PBEsol run on clean (2 × 1) Si(001) surface, band of the Si-H stretch of SiH bonded to three Si (one mode per cell) at the reacting site after the step SiH4(g) → SiH3* + H* (at the two atoms of one dimer (bare Si and bare Si)), 2.4 nm² cell (remark: the product may have lower forms) finished: average length of the stretching bonds = 1.508 Å